Q: What does transition-state theory on HSE06-D3(BJ)//r2SCAN+rVV10 give for the reaction O-H* + HfCp(OMe)3 → O-Hf(C5H5)(OMe)2* + MeOH (HfCp(OMe)3 = (cyclopentadienyl)trimethoxohafnium) at a full inhibitor layer of (dimethylamino)trimethylsilane (bound by SiMe3(NMe2) + H* → SiC3H9* + C2H7N; 2.8 per nm²) on amorphous SiO2 surface with an OH density of 4.1 nm⁻² (1.45 nm² cell, gas at 10 Pa) (remark: not checked against measurements; one patch of a glass that a learned potential made; the slab has a lower form; with estimated vibrations)?
A: The activation energy of the reaction from the adsorbed state, from the local Arrhenius slope at 250 °C is 1.47 eV, the log10 of the surface reaction rate constant relative to the adsorbed state, k in s⁻¹, T = 250 °C is -6.9, the log10 of the reverse rate constant in s⁻¹ at 250 °C is 10.0 and the log10 of the reactive sticking probability at 250 °C is -18.9.

Q: What does transition-state theory on HSE06-D3(BJ)//r2SCAN+rVV10 give for the reaction Mo(PhEt)2 → Mo(PhEt)* + PhEt (Mo(PhEt)2 = bis(ethylbenzene)molybdenum) at a full inhibitor layer of butanal (bound by butanal → C4H8O*; 0.9 per nm²) on amorphous Si3N4 with 4.3 NH2 and 4.3 NH per nm² (1.16 nm² cell, gas at 10 Pa) (remark: not checked against measurements; crowded by its periodic images; from a constrained structure, not a true saddle; its edge-sharing tetrahedra may be unusually reactive; one patch of a glass that a learned potential made; the slab has a lower form; with estimated vibrations)?
A: The activation energy of the reaction from the adsorbed state, from the local Arrhenius slope at 250 °C is 1.67 eV and the log10 of the surface reaction rate constant relative to the adsorbed state, k in s⁻¹, T = 250 °C is -5.0.

Task: estimate the transition-state theory on r2SCAN+rVV10 result for the reaction HfCp(NMe2)3 → C11H22HfN3* + H* (by C-H scission; HfCp(NMe2)3 = (cyclopentadienyl)tris(dimethylamido)hafnium) at a full inhibitor layer of HCOOH (bound by HCOOH → CHO2* + ½ H2; 7.6 per nm²) on clean (0001) surface of ruthenium (1.57 nm² cell, gas at 10 Pa) (remark: not checked against measurements; an unconfirmed saddle; the inhibitors move aside, over an unknown barrier; with estimated vibrations).
Answer: activation energy of the reaction from the adsorbed state, from the local Arrhenius slope at 250 °C 0.94 eV, log10(A / s⁻¹) for the reaction from the adsorbed state at 250 °C 8.4, log10 of the surface reaction rate constant relative to the adsorbed state, k in s⁻¹, T = 250 °C -0.7 and log10 of the reactive sticking probability at 250 °C -10.3

Q: What does transition-state theory on HSE06-D3(BJ)//r2SCAN+rVV10 give for the reaction O-H* + SiH3Me → O-SiH2Me* + H2 (SiH3Me = methylsilane) on amorphous Al2O3 surface with an OH density of 7.2 nm⁻² (1.11 nm² cell, gas at 10 Pa) (remark: r2SCAN+rVV10 missed its lab check on sticking probabilities; a higher saddle may lie on the way; includes a surface proton's move; one patch of a glass that a learned potential made; other bonds change too; the slab has a lower form)?
A: The activation energy of the reaction from the adsorbed state, from the local Arrhenius slope at 250 °C is 0.67 eV and the log10 of the surface reaction rate constant relative to the adsorbed state, k in s⁻¹, T = 250 °C is 4.0.

Task: estimate the transition-state theory on optB88-vdW//r2SCAN+rVV10 result for the reaction Hf(OtBu)4 → C16H35HfO4* + H* (by C-H scission; Hf(OtBu)4 = tetrakis(tert-butoxo)hafnium) at a full inhibitor layer of acetylacetone (enol) (bound by Hacac → C5H7O2* + ½ H2; 2.7 per nm²), less one molecule per cell, on clean (110) surface of tungsten (1.48 nm² cell, gas at 10 Pa) (remark: not checked against measurements; its electronic state is in doubt; with estimated vibrations).
Answer: activation energy of the reaction from the adsorbed state, from the local Arrhenius slope at 250 °C 0.47 eV and log10 of the surface reaction rate constant relative to the adsorbed state, k in s⁻¹, T = 250 °C 5.2

Q: What does transition-state theory on r2SCAN+rVV10 give for the reaction [C2H5S]* + Hf(NMe2)4 → NMe2* + [C2H5S]Hf(NMe2)3 (Hf(NMe2)4 = tetrakis(dimethylamido)hafnium) at a full inhibitor layer of ethanethiol (bound by EtSH + OH* → C2H5S* + H2O; 3.3 per nm²) on amorphous HfO2 surface with an OH density of 6.7 nm⁻² (1.19 nm² cell, gas at 10 Pa) (remark: not checked against measurements; from a constrained structure, not a true saddle; one patch of a glass that a learned potential made; the products lie above the transition state; with estimated vibrations)?
A: The activation energy of the reaction from the adsorbed state, from the local Arrhenius slope at 250 °C is 0.74 eV, the log10(A / s⁻¹) for the reaction from the adsorbed state at 250 °C is 13.1, the log10 of the surface reaction rate constant relative to the adsorbed state, k in s⁻¹, T = 250 °C is 6.0 and the log10 of the reactive sticking probability at 250 °C is -12.3.